{"formula": "clean (110) surface of GaAs following HF adsorption to a coverage of 2.2 molecules/nm²", "case": "1.35 nm² cell", "xc": "r2SCAN+rVV10", "remark": "from a provisional projection", "arithmetic mean of the H-As ICOHP over added H atoms bonded to 1 As [eV]": -6.12, "ICOBI-derived mean bond order of H–As bonds formed by added H having 1 As in the first coordination shell": 0.94}